α-cristobalite SiO2(101) terminated by 4.9 non-geminal single silanol groups per nm², reaction O-SiMe3* + Hf(NEtMe)4 → O-Hf(NEtMe)3* + SiMe3(NEtMe) (inhibitor's displacement; following O-H* + SiMe3(NMe2) → O-SiMe3* + HNMe2; the grafted Si is bonded to one O of the surface), 1.63 nm² cell / ωB97M-V//r2SCAN+rVV10 (remark: not checked against measurements) / adsorption energy before reaction (negative if bound) -1.17 eV / reaction energy (from the separated reactants to the separated products, at the best site found) -1.08 eV